Calculated properties

Task: estimate the G0W0@ωB97X-D3(BJ)//ωB97X-D3(BJ) result for gaseous MnCp(CO)2(PF3) (name: dicarbonyl(cyclopentadienyl)(trifluorophosphine)manganese) (remark: not checked against measurements).
Answer: binding energy of occupied level 19 (counted from the highest, with levels of like energy grouped) 18.9 eV, binding energy of occupied level 20 (counted from the highest, with levels of like energy grouped) 18.9 eV, binding energy of occupied level 21 (counted from the highest, with levels of like energy grouped) 19.0 eV, binding energy of occupied level 22 (counted from the highest, with levels of like energy grouped) 22.3 eV, binding energy of occupied level 23 (counted from the highest, with levels of like energy grouped) 23.2 eV and binding energy of occupied level 24 (counted from the highest, with levels of like energy grouped) 27.7 eV

Task: estimate the G0W0@ωB97X-D3(BJ)//ωB97X-D3(BJ) result for gaseous NbCl5(py) (name: pentachloro(pyridine)niobium) (remark: not checked against measurements).
Answer: binding energy of occupied level 19 (counted from the highest, with levels of like energy grouped) 18.8 eV, binding energy of occupied level 20 (counted from the highest, with levels of like energy grouped) 21.5 eV, binding energy of occupied level 21 (counted from the highest, with levels of like energy grouped) 24.2 eV, binding energy of occupied level 22 (counted from the highest, with levels of like energy grouped) 24.2 eV, binding energy of occupied level 23 (counted from the highest, with levels of like energy grouped) 24.8 eV and binding energy of occupied level 24 (counted from the highest, with levels of like energy grouped) 25.1 eV

Q: What does G0W0@ωB97X-D3(BJ)//ωB97X-D3(BJ) give for gaseous TaCl4(OCH2CF3) (name: tetrachloro(2,2,2-trifluoroethoxo)tantalum) (remark: not checked against measurements)?
A: The binding energy of occupied level 19 (counted from the highest, with levels of like energy grouped) is 20.7 eV, the binding energy of occupied level 20 (counted from the highest, with levels of like energy grouped) is 22.8 eV, the binding energy of occupied level 21 (counted from the highest, with levels of like energy grouped) is 24.8 eV, the binding energy of occupied level 22 (counted from the highest, with levels of like energy grouped) is 25.0 eV, the binding energy of occupied level 23 (counted from the highest, with levels of like energy grouped) is 25.2 eV and the binding energy of occupied level 24 (counted from the highest, with levels of like energy grouped) is 25.5 eV.

Q: What does G0W0@ωB97X-D3(BJ)//ωB97X-D3(BJ) give for gaseous GaMe(Me-amd) (name: (N,N'-dimethylacetamidinato)(methyl)gallium) (remark: not checked against measurements)?
A: The binding energy of occupied level 19 (counted from the highest, with levels of like energy grouped) is 21.3 eV, the binding energy of occupied level 20 (counted from the highest, with levels of like energy grouped) is 23.1 eV, the binding energy of occupied level 21 (counted from the highest, with levels of like energy grouped) is 24.0 eV, the binding energy of occupied level 22 (counted from the highest, with levels of like energy grouped) is 24.1 eV, the binding energy of occupied level 23 (counted from the highest, with levels of like energy grouped) is 24.6 eV and the binding energy of occupied level 24 (counted from the highest, with levels of like energy grouped) is 24.7 eV.

Q: What does G0W0@ωB97X-D3(BJ)//ωB97X-D3(BJ) give for gaseous Cu(acac)(NH3) (name: (acetylacetonato)(ammine)copper) (remark: not checked against measurements)?
A: The binding energy of occupied level 19 (counted from the highest, with levels of like energy grouped) is 18.6 eV, the binding energy of occupied level 20 (counted from the highest, with levels of like energy grouped) is 21.8 eV, the binding energy of occupied level 21 (counted from the highest, with levels of like energy grouped) is 23.2 eV, the binding energy of occupied level 22 (counted from the highest, with levels of like energy grouped) is 23.8 eV, the binding energy of occupied level 23 (counted from the highest, with levels of like energy grouped) is 29.2 eV and the binding energy of occupied level 24 (counted from the highest, with levels of like energy grouped) is 30.5 eV.

Task: estimate the G0W0@ωB97X-D3(BJ)//ωB97X-D3(BJ) result for gaseous NbF4(OiPr) (name: tetrafluoro(isopropoxo)niobium) (remark: not checked against measurements).
Answer: binding energy of occupied level 19 (counted from the highest, with levels of like energy grouped) 20.6 eV, binding energy of occupied level 20 (counted from the highest, with levels of like energy grouped) 23.4 eV, binding energy of occupied level 21 (counted from the highest, with levels of like energy grouped) 25.5 eV, binding energy of occupied level 22 (counted from the highest, with levels of like energy grouped) 31.6 eV, binding energy of occupied level 23 (counted from the highest, with levels of like energy grouped) 35.3 eV and binding energy of occupied level 24 (counted from the highest, with levels of like energy grouped) 36.2 eV

Task: estimate the G0W0@ωB97X-D3(BJ)//ωB97X-D3(BJ) result for gaseous Fe(CO)4(PF3) (name: tetracarbonyl(trifluorophosphine)iron) (remark: not checked against measurements).
Answer: binding energy of occupied level 19 (counted from the highest, with levels of like energy grouped) 19.6 eV, binding energy of occupied level 20 (counted from the highest, with levels of like energy grouped) 20.3 eV, binding energy of occupied level 21 (counted from the highest, with levels of like energy grouped) 22.6 eV, binding energy of occupied level 22 (counted from the highest, with levels of like energy grouped) 35.1 eV, binding energy of occupied level 23 (counted from the highest, with levels of like energy grouped) 38.3 eV and binding energy of occupied level 24 (counted from the highest, with levels of like energy grouped) 39.8 eV

Task: estimate the G0W0@ωB97X-D3(BJ)//ωB97X-D3(BJ) result for gaseous Zn(NiPr2) (name: (diisopropylamido)zinc) (remark: not checked against measurements).
Answer: binding energy of occupied level 19 (counted from the highest, with levels of like energy grouped) 18.3 eV, binding energy of occupied level 20 (counted from the highest, with levels of like energy grouped) 19.3 eV, binding energy of occupied level 21 (counted from the highest, with levels of like energy grouped) 22.2 eV, binding energy of occupied level 22 (counted from the highest, with levels of like energy grouped) 22.8 eV, binding energy of occupied level 23 (counted from the highest, with levels of like energy grouped) 24.8 eV and binding energy of occupied level 24 (counted from the highest, with levels of like energy grouped) 27.1 eV

Task: estimate the G0W0@ωB97X-D3(BJ)//ωB97X-D3(BJ) result for gaseous Mo(C2H4)(CO)4 (name: tetracarbonyl(ethylene)molybdenum) (remark: not checked against measurements).
Answer: binding energy of occupied level 19 (counted from the highest, with levels of like energy grouped) 34.4 eV